Simulation summary

Within r²SCAN, rhombohedral GeTa3P6O24 in R3, #146 is found to have a valence band effective density of states N_v at 300 K of 5.8e+20 cm^-3. Within r²SCAN, Li4RhHfO6 in C2 is found to have a valence band effective density of states N_v at 300 K of 2.2e+20 cm^-3, an E(VB) − E(VB−1) in the spin channel of the valence-band maximum of 0.14 eV and a depth of the opposite-spin valence-band top below the VBM of 0.21 eV.